Task: estimate the DFT (r2SCAN) result for a-La2O3/a-HfO2 interface with a nearby oxygen vacancy (at a depth of 0.4 Å in amorphous HfO2 from interface 2, with 3 Hf and 1 La nearest neighbors) (remark: one site in one model; the glass itself may hold the carrier; not converged with the cell's size; the same calculation in HSE06 missed its lab check).
Answer: transition level above valence band of amorphous La2O3 (-1/-2) 3.61 eV

Task: estimate the HISS result for interstitial H atom in the vicinity of the a-La2O3/a-SiO2 interface (2.4 Å from interface 1 in a-SiO2, bonded to 1 O for q = +1 and to 1 Si for q = -1) (remark: one site in one model; includes a wider rearrangement of the stack; not converged with the cell's size; the same calculation in HSE06 missed its lab check).
Answer: transition level above valence band of amorphous La2O3 (+1/-1) 3.15 eV